Simulation summary

crystal; system; method; remark; shortest bond from adsorbate W to surface N [Å]; shortest bond from adsorbate F to surface Si [Å]; shortest hydrogen bond (N-H···F, from the surface's H to the acceptor) [Å]; largest change in W-F bond length on adsorption [Å]
WF₆ on amorphous Si₃N₄ bearing NH₂ and NH at 4.3 and 4.3 per nm², respectively; adsorbed without dissociation, 0.86/nm²; r2SCAN+rVV10; "partly dissociated, with a bond stretched by over 18%; one small patch, and a learned potential made the glass; the surface is metastable, as it has a lower form"; 2.18; 1.81; 2.13; 0.427